Calculated properties

elementary step cyclo[C(CH2CH3)(O)CHCHCHCH]* → cyclo[C(CH2CH3)(O)CHCCHCH]* + H* on the Ir(211) surface; rev-vdW-DF2 (remark: this method missed its lab check); activation barrier from the adsorbed reactant: 0.98 eV
amorphous SiO2 with 4.1 OH per nm², band of the antisymmetric deformation of CH3 bonded to C (mixed with the scissor of CH2 bonded to C and N; 4 modes per cell) at the reacting site after the step O-H* + O-Hf(NEtMe)3* → (O)2Hf(NEtMe)2* + HNEtMe (earlier: Hf(NEtMe)4 binds at O-H and loses NEtMe as HNEtMe), 1.5 nm² cell; PBEsol (remark: not checked against measurements; one small patch, and a learned potential made the glass; the product may have lower forms; rough, from few k-points); infrared intensity (per cell, summed over both in-plane directions): 28 km/mol
zinc-blende SiGe (F-43m), vacancy of Ge, an ordered alloy, net spin 2 μB at charge -2 and 1 μB at charge -3; r2SCAN (remark: the same atoms are lower as another defect; the spin is unsure; it has rearranged away from the named sites); mass-weighted displacement ΔQ between the charge states (-2/-3): 11.50 amu^½ Å; largest displacement of an atom between the charge states (-2/-3): 1.78 Å
amorphous In2O3, O atom (of a hydroxyl; neighbours In at 2.14 Å (which has 5 O), In at 2.25 Å (6 O); H at 0.989 Å; 0.99 Å from the defect) at interstitial H (charge +1; as a hydroxyl; nearest metals In at 2.7 Å, In at 2.7 Å, In at 2.8 Å, In at 3.1 Å and In at 3.3 Å); r²SCAN with a full core hole (remark: such values missed their lab check; a learned potential made the glass; includes a lasting rearrangement of the glass); shift of the onset of the O K-edge absorption (relative to the same atom without the defect): 1.82 eV; shift of the centroid of the O K-edge absorption (relative to the same atom without the defect): 1.23 eV